Computed values

| compound | case | functional | remark | log10 of the uptake rate on H-terminated Si over that on SiO2 (250 °C) | log10 of the uptake rate on H-terminated Si over that on SiO2 (400 °C) | log10 of the uptake rate on H-terminated Si over that on SiO2 (550 °C) |
|---|---|---|---|---|---|---|
| hydrogen-terminated silicon (100) (2×1, one hydrogen per dimer atom) compared to amorphous SiO2 with 4.1 OH groups per square nanometer | initial uptake of MoCl5 with no inhibitor, gas-phase precursor at a pressure of 10 Pa | transition-state theory on HSE06-D3(BJ)//r2SCAN+rVV10 (no better than guessing on published processes) | r2SCAN+rVV10 missed its lab check on sticking probabilities; first steps on ideal surfaces, not a film's selectivity; one patch of a glass that a learned potential made; the slab has a lower form; this approach missed its lab check on selectivity; uptake on SiO2 may be too low | -1.2 | -1.0 | -0.7 |